{"compound": "wurtzite aluminium nitride", "system": "substitutional Be impurity at the Al site next to a substitutional Y impurity at the Al site, charge -1, atom: Be with 4 N at 1.74 to 2.03 Å, part of the defect", "method": "PBEsol ΔSCF on r2SCAN geometries", "remark": "such values missed their lab check, which had only other elements", "Be 1s binding energy minus that of beryllium substituting for aluminum in charge state -1 [eV]": -0.04}
{"compound": "4H-SiC", "space_group": "P63mc", "system": "Be on C's site, 4H polytype, charge -2, on the C site with 4 Si at 1.89 Å, atom: Be with 4 Si at 1.95 Å, part of the defect", "method": "HSE06 ΔSCF on r2SCAN geometries", "remark": "such values missed their lab check, which had only other elements; metastable, as the same atoms form a lower defect", "Be 1s binding energy minus that of beryllium substituting for silicon in charge state -2 [eV]": -4.15}
{"compound": "β-gallia", "system": "substitutional Be impurity at the Ga site next to a vacant O site, charge -1, on the O site with 3 Ga at 1.84 to 1.94 Å and the Ga site with 6 O at 1.94 to 2.07 Å, atom: Be with 3 O at 1.58 to 1.61 Å, part of the defect", "method": "HSE06 ΔSCF on r2SCAN geometries", "remark": "such values missed their lab check, which had only other elements", "Be 1s binding energy minus that of beryllium substituting for gallium in charge state -1 [eV]": 0.65}